crystal  symmetry  system  theory  remark  surface energy [J/m²]
(0 0 1)-oriented Au4Al surface  P213, no. 198  6.9 Å film  MACE-MPA-0 (machine-learned potential)  -  0.77
(1 0 0)-oriented Hf3Al2 surface  P42/mnm, no. 136  7.5 Å film  HISS  doubtful: it includes the strain energy of another functional's geometry  2.22